First-principles data

According to r2SCAN, PrB6 (space group Pm-3m, No. 221) has a R at λ = 450 nm of 25 %, a R at λ = 550 nm of 10 %, a R at λ = 633 nm of 21 % and a R at λ = 650 nm of 41 %. At the r2SCAN level, Pt3B (space group Imm2) shows a R at λ = 450 nm of 50 %, a R at λ = 550 nm of 58 %, a R at λ = 633 nm of 63 % and a R at λ = 650 nm of 64 %. According to r2SCAN, Hf6IrSe2 (space group P-62m) has a R at λ = 450 nm of 54 %, a R at λ = 550 nm of 55 %, a R at λ = 633 nm of 62 % and a R at λ = 650 nm of 62 %. At the r2SCAN level, V2MnB2 (space group P4/mbm, No. 127) shows a R at λ = 450 nm of 56 %, a R at λ = 550 nm of 55 %, a R at λ = 633 nm of 55 % and a R at λ = 650 nm of 55 %. According to r2SCAN, CaCu9Zn2 (space group I41/amd, No. 141) has a R at λ = 450 nm of 60 %, a R at λ = 550 nm of 69 %, a R at λ = 633 nm of 84 % and a R at λ = 650 nm of 85 %. According to r2SCAN, ZrAgAuZn (space group F-43m, No. 216) has a R at λ = 450 nm of 38 %, a R at λ = 550 nm of 43 %, a R at λ = 633 nm of 47 % and a R at λ = 650 nm of 50 %. According to r2SCAN, HoFe4Al8 (space group I4/mmm, No. 139) has a R at λ = 450 nm of 47 %, a R at λ = 550 nm of 46 %, a R at λ = 633 nm of 52 % and a R at λ = 650 nm of 52 %. At the r2SCAN level, Hf6CoGe2 (space group P-62m, No. 189) shows a R at λ = 450 nm of 48 %, a R at λ = 550 nm of 49 %, a R at λ = 633 nm of 55 % and a R at λ = 650 nm of 55 %.